rVV10 gives hexagonal GeSb<sub>4</sub>Te<sub>7</sub> (biaxial ε<sub>∥</sub> = -2.4%, (0001) plane) a lattice constant a of 4.273 Å, a lattice constant c of 24.57 Å, a density of 6.210 g/cm³, a mean distance to the nearest neighbour of 3.046 Å, a shortest distance from Sb to its first shell of neighbours of 3.031 Å and a longest distance from Sb to its first shell of neighbours of 3.229 Å. When unstrained GeSb4Te7 (hexagonal, P-3m1) is measured, a = 4.21, c = 23.65 Å. When unstrained GeSb4Te7 (trigonal, P-3m1) is measured, the density is 6.503 g/cm³ (calculated from lattice parameters).